compound	space group	case	lab value	method	remark	result
WAl₂O₆	P4₂/mnm, no. 136	-	-	HSE	-	bulk modulus calculated with the HSE06 hybrid functional 241 GPa; G_HSE06 146 GPa; HSE06 Young's modulus 364 GPa
(120) Mg₅Pb₅Ag₈Li₂S₂₀ surface	I-4, no. 82	-	-	r2SCAN+rVV10	-	surface energy per unit area 0.54 J m⁻²
Sc₁₀CsTe₁₂	P-3, no. 147	-	-	r²SCAN	-	volume per atom 28.5 Å^3/atom
Pd₂Re	P-3m1, no. 164	-	-	r²SCAN	-	rigidity modulus 95 GPa; Young's modulus 252 GPa
Sn₈AuCo₁₅Mn₈	F-43m, no. 216	-	-	r²SCAN	-	maximum on-site magnetic moment 3.47 Bohr magnetons; spontaneous magnetization 1.15 T; Fermi-level spin polarization magnitude 40 %; ferromagnetic stabilization energy relative to the lowest competing magnetic order 96 meV per magnetic atom
(10-10) Sc₂CS surface	P6₃/mmc, no. 194	-	-	r²SCAN	-	E_vac − E_VBM 4.52 eV
BeZr₂Ge₂SiSe	P4/nmm, no. 129	-	-	r²SCAN	-	enthalpy of formation -0.77 eV/atom
Ca9Sc2O12	Cmcm	-	-	HSE	-	calculated Eg (direct) 5.16 eV; crystallographic density Dx 3.51 g cm⁻³; energy above the convex hull of competing phases 44 meV per atom
CuNaSe	Pnma, no. 62	-	-	r²SCAN	-	crystallographic density Dx 3.69 g cm⁻³; energy above the convex hull of competing phases 49 meV per atom; cohesive energy per atom 3.21 eV/atom
(11-28) AlBe₃N₃ surface	P6₃/mmc, no. 194	-	-	r²SCAN	-	surface energy per unit area 1.96 J m⁻²
In₁₅MnTe₇Se₁₆Br	Cm, no. 8	-	-	r2SCAN+rVV10	-	volume per atom 33.8 Å^3/atom
Ta₃C₂As₂	R-3m, no. 166	-	-	r²SCAN	-	calculated bandgap 0.00 eV
Ba₃Si₆O₁₂N₂	R-3, no. 148	-	-	r²SCAN	-	enthalpy of formation -2.88 eV/atom
CdMgCa₃O₅	P1, no. 1	-	-	r²SCAN	-	rigidity modulus 78 GPa; Young's modulus 195 GPa
Tc₄NbTi₃	I4/mmm, no. 139	-	-	r²SCAN	-	mean formation energy of a set of vacancies 2.73 eV
V₃Sr₅O₁₃	P-6, no. 174	-	-	HSEsol	-	net spin moment 0.00 μB/atom
PdPt₂Si	Cmcm, no. 63	-	-	r²SCAN	-	incompressibility 212 GPa
A-La₂O₃	-	-	bulk modulus = 113 GPa (A-type hexagonal)	r²SCAN	-	incompressibility 122 GPa
(101) Ag₂SiTe₃ surface	Cmc2₁, no. 36	-	-	r²SCAN	-	surface energy per unit area 0.24 J m⁻²
Cu₃Tb₇Te₁₂	P1, no. 1	-	-	HSE	4f levels left out	calculated bandgap 0.92 eV
BiSe2	P-3m1	(11-21) surface	-	r2SCAN+rVV10	-	surface energy per unit area 0.21 J m⁻²
TaCuRb₂Te₄	Fddd, no. 70	-	-	derived from HSE06, and from the study of doping limits (r2SCAN+rVV10, against HSE06's band edges)	-	doping-limit window width 1.97 eV
Cr2B	I4/mcm	(310) surface, no spin	Cr2B (phase not stated): work function = 2.58 eV (298 K)	r²SCAN	-	workfunction 4.66 eV
Ir10Pt2Au16Be10Cd2Al5	I4/m	-	-	r²SCAN	-	calculated bandgap 0.00 eV
SnBeP₂	P-3m1, no. 164	-	-	r2SCAN+rVV10	-	calculated bandgap 0.00 eV
Y3Be2B4	P-3m1	-	-	r2SCAN+rVV10	-	crystallographic density Dx 4.50 g cm⁻³; cohesive energy per atom 5.46 eV/atom; electronic DOS g(EF) 0.402 per eV per atom
Ti₅ON₄	Immm, no. 71	-	-	r²SCAN	-	rigidity modulus 174 GPa; Young's modulus 432 GPa
Rh6Sn5B2	P-62m	-	-	r²SCAN	-	crystallographic density Dx 9.69 g cm⁻³; energy above the convex hull of competing phases -13 meV per atom; cohesive energy per atom 5.15 eV/atom; electronic DOS g(EF) 0.25 per eV per atom
AgBa₂P	Fm-3m, no. 225	neutral Ag monovacancy (V_Ag)	-	r2SCAN+rVV10	-	change in net magnetic moment per vacancy 1 Bohr magnetons
Zr₂ScN₃	P6₃mc, no. 186	-	-	r²SCAN	-	calculated bandgap 0.00 eV
(130) CuLu₂KSe₄ surface	Cmcm, no. 63	-	-	r2SCAN+rVV10	-	E_vac − E_VBM 4.58 eV
Nb₂₄As₁₇S₁₀	Cm, no. 8	-	-	r²SCAN	the magnetic order is undecided	net spin moment 0.04 μB/atom